First-principles data

crystal; symmetry; system; functional; remark; mean distance from Mn to its 8 nearest neighbours [Å]; mean distance from Cr to its 8 nearest neighbours [Å]
CrMnWReTa₄; Pmm2, orthorhombic; 1/1 SL; r²SCAN; doubtful: the cells may differ in a second way, such as a distortion that only some of them made, so their differences needn't come from the stated change; 2.686; 2.702